Simulation summary

With ωB97M-V//r2SCAN+rVV10, we obtain for SiMe3(NMe2) adsorbed on α-cristobalite SiO2(101) with 4.9 OCH3 per nm² (coverage 0.61 per nm², intact) (remark: not checked against measurements; at best metastable, as a reacted form is lower in r2SCAN+rVV10) an adsorption energy (negative if bound) of -0.55 eV.

With PBEsol ΔSCF on r2SCAN+rVV10 geometries, we obtain for a surface O atom (bonded to 5 La; 3.3 Å below the adsorbate-free surface's top heavy atom) beside reacted Cl2 (split into 2 × Cl (on La)) on hydroxylated h-La₂O₃(0001) with 10.0 OH nm⁻² (coverage 0.83 per nm²) (remark: its lab check passed, but had no case like this; one of several forms of this termination; the surface is metastable, as it has a lower form; the substrate's O line converged slowly; other products may be lower; a little less sure, as it converged slowly) a core-level O 1s binding-energy shift (relative to the substrate's own line) of -0.31 eV.

Calculations on a Zn atom (bonded to 4 O; 3.86 Å from the defect) at an O vacancy holding one H (charge -1; as H on metal; the missing O was bonded to 1 In, 1 Ga and 2 Zn; nearest metals Ga at 1.7 Å, Zn at 1.9 Å, In at 2.1 Å, Zn at 2.2 Å and Zn at 3.4 Å) in non-crystalline InGaZnO₄ formed by cooling at 270 kelvin per picosecond with LAK on r2SCAN geometries (remark: such values missed their lab check; a learned potential made the glass; metals trap two of the electrons, and in HSE06 such forms are almost never as stable as charge +1) yield a quadrupole coupling C_Q of ⁶⁷Zn of 25.8 MHz.

With r2SCAN meta-GGA, we obtain for diamond-structure Si (Fd-3m) in which S replaces 1.56% of the atoms (N_S = 7.7×10²⁰ cm⁻³) (periodic array of neutral dopants, at the undoped r2SCAN lattice) a mean linear lattice strain if the cell were freed of -0.038 % and a linear lattice strain per dopant density of -0.49 Å³.

With r2SCAN meta-GGA, we obtain for one impact of a neutral 25 eV H atom on clean W(110) surface (incident along the normal, on a line that passes 0.87 Å from W at the top and 0.84 Å from W 2.1 Å below the top, slab at 0 K, at the moment of the greatest force on the projectile) (remark: not checked against measurements; one trajectory, not a mean; leaves out the loss to the electrons, which may be larger) a potential energy (relative to the slab at rest and the projectile far away) of 20.91 eV.

With TASK, we obtain for Si on Hf's site near the interface of monoclinic HfO2(001) on amorphous SiO2 (1.3 Å into the monoclinic HfO2 from interface 1, at a site bonded to 7 O) (remark: one site in one model; involves a charge at which the stack's own anions bond to each other; the same calculation in HSE06 missed its lab check) a transition level above valence band of monoclinic HfO2 (+2/0) of 0.38 eV.

With optB88-vdW//rev-vdW-DF2, we obtain for splitting of Al(C₂H₅)₂Cl* into Al(C₂H₅)Cl* + C₂H₅* on the mixed aluminum/ruthenium-terminated RuAl(110) surface (remark: the same calculation in rev-vdW-DF2 missed its lab check) an activation barrier from the adsorbed reactant of 0.18 eV and an energy of the transition state relative to the gas-phase reactant of -2.11 eV.

Calculations on an In atom (bonded to 5 O; 3.13 Å from the defect) at interstitial H (charge -1; as H on metal; nearest metals In at 1.8 Å, In at 2.0 Å, In at 2.9 Å, In at 3.1 Å and In at 3.1 Å) in amorphous In₂O₃ with HSE06 on r2SCAN geometries (remark: such values missed their lab check, which had only other elements; a learned potential made the glass; usually not the lowest form at this charge; includes a lasting rearrangement of the glass) yield a quadrupole coupling C_Q of ¹¹⁵In of 206 MHz.

With HSE06 on r2SCAN geometries, we obtain for an O atom (bonded to 1 In and 2 Ga at 1.88 to 2.11 Å) in indium gallium oxide (amorphous, 2 In per 1 Ga) (defect-free, quenched sample 3) (remark: such values missed their lab check; a learned potential made the glass) a quadrupole coupling C_Q of ¹⁷O of 4.69 MHz.

Calculations on a regular As-As bond with added H and OH near the interface of Al2O3 on As-terminated In0.5Ga0.5As(001) (1.2 Å into the In0.5Ga0.5As from interface 1, the upper As-terminated (001) face of In0.5Ga0.5As against Al2O3) with TASK (remark: one site in one model; shallow levels aren't counted; a lower structure may be missing; includes a wider rearrangement of the stack) yield a stable charge across the gap of In0.5Ga0.5As of 0.00 e.

With rev-vdW-DF2 with HSE06 band edges, we obtain for Ptᵢ in gallium phosphide GaP (with the pure elements as reservoirs) (remark: a lower state may be missing; not checked against measurements) a formation energy with Fermi level in mid gap of 2.11 eV and a most stable charge with Fermi level in mid gap of 0.00 e.

Calculations on the reaction HF* → F* + H* on Ru/Si-terminated CsCl-type RuSi(110) precovered with 14.4 F per nm² (0.97 nm² cell) with r2SCAN+rVV10//rev-vdW-DF2 (remark: the same calculation in rev-vdW-DF2 missed its lab check on clean surfaces' barriers; the layer has a lower arrangement that the search missed; the surface itself rearranges; counts from the reactant's rearranged layer; the search may have missed a lower arrangement of the layer; may include a further rebuilding of the surface; the layer is metastable) yield an energy of the transition state relative to the gas-phase reactant of 1.05 eV.

With r2SCAN+rVV10, we obtain for the band of the bend of GeH bonded to Ge and two Si (2 modes per cell) at the reacting site after the step Ge2H6(g) → Ge2H5* + H* (at the two atoms of one dimer (bare Ge and bare Ge)) on pristine Si(001)(2×1) (2.4 nm² cell) (remark: the product may have lower forms) a harmonic wavenumber of the band's lowest mode of 551 cm-1 and a harmonic wavenumber of the band's highest mode of 569 cm-1.

With r2SCAN+rVV10, we obtain for Br-substituted β-Si₃N₄(101̄0) (1.5 N nm⁻² removed from the bare surface, 3 Br added per N removed) (1.32 nm² cell) (remark: a rebuilt layer, which a real surface needn't reach) a mean Bader charge before the modification (surface Si bonded to 1 Br of the added atoms) of 3.12 e, a mean Bader charge after the modification (surface Si bonded to 1 Br of the added atoms) of 3.10 e, a mean length of the intact back bonds to N before the modification (surface Si bonded to 1 Br of the added atoms) of 1.688 Å and a mean length of the intact back bonds to N after the modification (surface Si bonded to 1 Br of the added atoms) of 1.734 Å.

With r2SCAN+rVV10, we obtain for interstitial Zn in stibnite Sb2S3 (space group Pnma) a distance from the Zn atom to its nearest neighbour, S (charge +2) of 2.30 Å and a distance from the Zn atom to its nearest neighbour, S (charge 0) of 2.27 Å.

Calculations on a recoiling Mo atom in MoS2 (2H polytype, bonded to 6 S, 150-atom cell at 0 K, at r2SCAN+rVV10's lattice, kicked along [1 -0.71 -0.29 -0.73], 24° from pointing at a bonded neighbour, on a line that passes 1.0 Å from the S atom 2.2 Å ahead, one trajectory after a recoil of 20.6 eV) with RPBE on r2SCAN geometries (remark: not checked against measurements; run without spin, though a magnetic state lies lower) yield an energy stored in the relaxed damage of 8.50 eV.

Calculations on diffusion of the Sc self-interstitial along the Σ3 (112)[1-10] symmetric tilt grain boundary in L12 Al3Sc with r2SCAN meta-GGA (remark: not checked against measurements; a path might leave an antisite behind) yield a migration barrier (along [1-10]) of 2.39 eV.

Calculations on Sc on Ga's site next to Sn on Ga's site in wurtzite GaN (space group P63mc) (charge +1, atom: Sn with 4 N at 2.03 to 2.05 Å, part of the defect) with r2SCAN meta-GGA yield a Bader charge of Sn (ground state) of 1.99 e.

Calculations on the elementary step WF₆* → WF₅* + F* on the Si termination of tetragonal WSi₂(112) at 4.8 nm⁻² I precoverage (1.24 nm² cell) with harmonic transition-state theory on RPBE//rev-vdW-DF2 (remark: the surface itself rearranges; the layer rearranges into a higher form than its reference, and a lower one may exist; the barrier may be far too high, as the top wasn't joined to the reactant; no saddle, as the path falls straight to the products; may be too fast, as any rise to the separated fragments isn't counted; the reactant is unbound in this method, so this means little) yield a log10 of the forward rate constant in s⁻¹ (200 °C) of -5.3, a log10 of the forward rate constant in s⁻¹ (300 °C) of -2.3 and a log10 of the forward rate constant in s⁻¹ (400 °C) of -0.2.

Calculations on an ordered monolayer of the phosphonic acid C4H11O3P (R-PO(OH)2 → RPO3H* + ½ H2, R = butyl) on bare Pd(111) surface (5.09 molecules per nm², 1 per cell) with r2SCAN+rVV10 on rev-vdW-DF2 geometries (remark: this kind of calculation missed its lab check; r2SCAN+rVV10's magnetism here may be an artefact; such changes were mostly too negative) yield a change in work function on coating of -1.57 eV.

Calculations on cleavage through a sheet of Ru on Ta sites in the (10-10) plane of TaN (space group P-6m2) (WC-type structure, 2.95 Ru per nm² or 1 per 4 primitive cells of the plane, neutral cell, cut between atomic planes 1.70 Å apart, with N outermost on one side and Ta on the other) with PBEsol on rescaled r2SCAN geometries (remark: not checked against measurements; may be of another magnetic state; the clean faces are a reconstruction, which may need heat to form) yield a change in the relaxed work of separation per Ru atom (its segregation energy from the crystal to the new surface, negative if it embrittles) of -0.65 eV, a relative change in the relaxed work of separation (from the pure crystal's) of -7.4 % and a relaxed work of separation (both faces together) of 3.89 J/m².

Calculations on Zn_Nb in niobium nitride NbN (space group P6̄m2, hexagonal) with r2SCAN meta-GGA (remark: not checked against measurements) yield a solution energy (against bulk Zn and bulk Nb) of 4.18 eV.

With r2SCAN meta-GGA, we obtain for As_Ge–Oᵢ in Ge (at the measured lattice, charge +1, C1 symmetry, local vibrational mode: the highest of 2, an asymmetric Ge-O-Ge stretch) an isotope shift of the harmonic wavenumber (¹⁸O in place of ¹⁶O at the defect's O) of -44.2 cm-1.

Calculations on an O atom (of a hydroxyl; neighbours Ga at 1.85 Å (which has 4 O), In at 2.16 Å (5 O); H at 0.990 Å; 0.99 Å from the defect) at interstitial H (charge +1; as a hydroxyl; nearest metals Ga at 2.4 Å, Ga at 2.6 Å, In at 2.8 Å, Zn at 3.1 Å and In at 3.3 Å) in amorphous In-Ga-Zn oxide (In:Ga:Zn = 1:1:2) (1 eV broadening, energy scale calibrated to ZnO's measured peak) with r2SCAN with half a core hole (remark: such values missed their lab check; a learned potential made the glass) yield an onset of the O K-edge absorption (where the cross-section reaches 0.25 Mb) of 533.82 eV, a centroid of the O K-edge absorption (over 528 to 548 eV) of 540.23 eV, a peak energy of the O K-edge absorption (1st of 3 peaks) of 535.9 eV, a peak energy of the O K-edge absorption (2nd of 3 peaks) of 539.7 eV and a peak energy of the O K-edge absorption (3rd of 3 peaks) of 541.2 eV.

With DD-PBE0 on HSE06 geometries, we obtain for N_C–Si_C in 4H-SiC (4H polytype, charge 0, spin 1/2, on the hexagonal site of C and the quasi-cubic site of C, about Cs symmetry, nucleus: Si with 4 Si at 2.15 to 2.19 Å, part of the defect, 2.17 Å from the atom with the most spin) (remark: this charge is never the stable one; rough, as it's sensitive to the k-mesh; the isotropic part lacks core polarization) an isotropic ²⁹Si hyperfine coupling a of -27.4 MHz and an axial ²⁹Si hyperfine coupling b (A∥ = a + 2b) of -1.33 MHz.

With optB88-vdW//rev-vdW-DF2, we obtain for CH₃N(CH)CH₂ on Al-terminated Ni₂Al₃(101̄1) (remark: the same calculation in rev-vdW-DF2 missed its lab check) a formation energy (against CH4(g), NH3(g) and H2(g)) of 1.94 eV.

With HSE06 hybrid DFT, we obtain for interstitial O at the interfaces of SiO₂ with both polar surfaces of 4H-SiC (7.2 Å into the 4H-SiC from interface 1, the Si face, (0001), of 4H-SiC against SiO2, bonded to 1 C + 2 Si at charge +2, bonded to 4 Si at charge -2) (remark: one site in one model; its depth differs with its charge; this method missed its lab check) an isotropic C-13 hyperfine coupling of the atom with the most spin (charge state +1) of 74.2 MHz.

With r2SCAN meta-GGA, we obtain for an O atom (bonded to 1 In and 2 Ga; 2.52 Å from the defect) at interstitial H (charge -1; as a hydroxyl; nearest metals Ga at 2.4 Å, Ga at 2.5 Å, Ga at 2.7 Å, Ga at 2.8 Å and In at 3.2 Å) in indium gallium oxide (amorphous, 1 In per 2 Ga) (remark: not checked against measurements; a learned potential made the glass; it may ionize in a larger cell; metals trap two of the electrons, and in HSE06 such forms are almost never as stable as charge +1; without the cell's charged background, about 0.2 eV higher per unit of positive charge; with the core hole its sign may differ) an initial-state O 1s binding-energy shift (relative to its element's mean in the defect-free film) of -0.29 eV and an initial-state O 1s binding-energy shift (relative to the same atom without the defect) of -0.04 eV.

With ωB97X-D3(BJ), we obtain for gaseous WO(OH)3Cl a dipole moment of 3.22 D.

With PBEsol ΔSCF on r2SCAN+rVV10 geometries, we obtain for a C atom (bonded to 3 H and N; C-N 1.45 Å) of intact adsorbed Zr(NEtMe)4 on hydroxylated monoclinic ZrO₂(1̄11) surface (4.5 bridging OH/nm²) (coverage 0.75 per nm²) (remark: its lab check passed, but had no case like this; a bond of the surface opens) a core-level C 1s binding energy (from the vacuum level of the adsorbate-free surface, calibrated to one measured line) of 290.42 eV.

Calculations on B_Al–S_N in aluminum nitride AlN (charge +1, atom: B with 3 N at 1.60 Å and 1 S at 2.06 Å, part of the defect) with HSE06 ΔSCF on r2SCAN geometries (remark: such values missed their lab check, which had only other elements) yield a core-level B 1s binding-energy shift (relative to B on Al's site at charge 0) of 0.53 eV.

With rev-vdW-DF2//r2SCAN+rVV10, we obtain for the etch step *AsH + HCl(g) → Cl (on 1 Ga) + *AsH-H (HCl splitting its H-Cl bond) on OH/H-terminated GaAs(110) (OH on every top Ga, H on every top As) (1.35 nm² cell) (remark: not checked against measurements; the surface is metastable, as it has a lower form) a reaction energy (from the separated reactants to the product) of 0.00 eV.